* Hf4C2AsS (11-20) surface in P-6m2, 6.7 Å film: r2SCAN mean distance to the nearest neighbour 2.301 Å, distance between the film's outermost nuclei 5.831 Å, shortest distance between two atoms 2.174 Å
* SnIn2Au3 (010) surface in P21/m, 5.8 Å film: PBEsol mean distance to the nearest neighbour 2.728 Å, distance between the film's outermost nuclei 3.965 Å, shortest distance between two atoms 2.695 Å
* Cu2UP2 (11-20) surface in P-3m1, 3.8 Å film: PBEsol mean distance to the nearest neighbour 2.352 Å, distance between the film's outermost nuclei 2.081 Å, shortest distance between two atoms 2.272 Å
* BaPdP, (11-20) film, about 8 Å thick (on the ordered crystal's own axes), with Sr for the outermost Ba: PBEsol mean distance to the nearest neighbour 2.603 Å, height between the outermost atoms 6.155 Å, distance from a replaced site to the nearest atom of the rest of the film 3.264 Å
* Pt8Ti, slab cut parallel to the (100) plane, about 8 Å thick, with Rh for the outermost Pt: PBEsol mean distance to the nearest neighbour 2.615 Å, height between the outermost atoms 6.634 Å, distance from a replaced site to the nearest atom of the rest of the film 2.571 Å
* MoTa (110) surface in I4/mmm, 11.2 Å film: r2SCAN mean distance to the nearest neighbour 2.697 Å, distance between the film's outermost nuclei 9.441 Å, shortest distance between two atoms 2.556 Å
* Pt3Co7 (110) surface in C2/m, 14.0 Å film: PBEsol mean distance to the nearest neighbour 2.474 Å, distance between the film's outermost nuclei 13.02 Å, shortest distance between two atoms 2.391 Å
* Ag4RuY5 (101) surface in P4/mmm, 10.3 Å film: r2SCAN mean distance to the nearest neighbour 2.962 Å, distance between the film's outermost nuclei 10.07 Å, shortest distance between two atoms 2.642 Å